RP-phase Ba2HfO4, (001) film at -2% biaxial strain, space group I4/mmm, the ideal Ruddlesden-Popper cell's axes a ≤ b
functional: DFT-LDA
remark: the same calculation in PBEsol on the r2SCAN+rVV10 structure missed its lab check
optical permittivity along a: 4.47
optical permittivity along b: 4.47
optical permittivity along c: 4.54

a-Al2O3/a-InGaZnO4 stack, In atom (bonded to 3 O at 2.06 to 2.19 Å and 1 N at 2.16 Å; bonded to the added N; 1.0 Å into the amorphous Al2O3 from the interface) at an O vacancy with added N (charge -1; 2.6 Å into the amorphous Al2O3 from the interface) in a stack
functional: r2SCAN ΔSCF on HSE06 geometries
remark: atoms' shifts narrowly missed their lab check; one small model of the interface; includes a wider rearrangement of the stack
core-level In 3d binding-energy shift (relative to the same atom without the defect): 0.19 eV

cubic yttria (Ia-3), interstitial Pt atom (Pt_i)
functional: r2SCAN meta-GGA
remark: the spin is unsure; a lower state may be missing
unpaired electrons (charge +4): 0.0
unpaired electrons (charge +3): 1
unpaired electrons (charge +2): 0.0
unpaired electrons (charge 0): 0.0
unpaired electrons (charge -2): 0.0
unpaired electrons (charge -3): 1

C absorbed interstitially just under the (100) surface of Pd, 1.6 C atoms/nm², most stable site 2.15 to 4.3 Å deep
functional: rev-vdW-DF2
largest displacement of a host atom: 0.14 Å
strain energy of the host lattice: 0.24 eV

amorphous GaZnO_x (Ga/Zn = 5/1), O atom (neighbours Ga at 1.84 Å (which has 4 O), Ga at 1.87 Å (2 O), Ga at 1.89 Å (4 O); 2.82 Å from the defect) at an O vacancy holding one H (charge 0; as H on metal; the missing O was bonded to 3 Ga; nearest metals Ga at 1.6 Å, Ga at 1.8 Å, Ga at 2.3 Å, Ga at 3.4 Å and Ga at 3.5 Å)
functional: HSE06 on r2SCAN geometries
remark: a learned potential made the glass; this form is never the stable one in HSE06
net s spin on the atom (in its PAW sphere): 0.005 electrons
net p spin on the atom (in its PAW sphere): 0.029 electrons

bare Co(0001), surface Co atom (bonded to 9 Co, and to Cl of the adsorbate; 0.1 Å above the adsorbate-free surface's top heavy atom; one of 6 alike) beside intact adsorbed MoCl5, coverage 1.19 per nm²
functional: RPBE ΔSCF on r2SCAN+rVV10 geometries
remark: its lab check passed, but had no case like this; at best metastable, as a reacted form is lower; about the mean of a spin-split line
core-level Co 2p3/2 binding-energy shift (relative to the substrate's own line): -0.25 eV

β-silicon nitride, Si-site C next to an interstitial H atom (C_Si–H_i), charge 0, spin 1/2, about Cs symmetry, nucleus: Si with 4 N at 1.72 to 1.77 Å, 2.79 Å from the atom with the most spin, mean of 2 alike
functional: HSE06 hybrid DFT
remark: this charge is never the stable one
net spin on the atom (in its Voronoi cell): 0.012 electrons
net p spin on the atom (in its PAW sphere): 0.002 electrons
net d spin on the atom (in its PAW sphere): 0.004 electrons

VRh3 (Pm-3m), r2SCAN structure
functional: r2SCAN meta-GGA
ballistic conductance per area (across the (001) plane): 0.843 ×10¹⁵ S/m²
ballistic conductance per area (across the (110) plane): 0.785 ×10¹⁵ S/m²
ballistic conductance per area (across the (111) plane): 0.802 ×10¹⁵ S/m²